manganese cobalt germanide (MnCo4Ge6) in I-42m; PET-OMat-S (machine-learned potential); G_VRH 65.40 GPa; E_VRH 170.4 GPa; second-order elastic constant C11 237.8 GPa; second-order elastic constant C12 84.71 GPa; second-order elastic constant C13 99.42 GPa; second-order elastic constant C33 253.9 GPa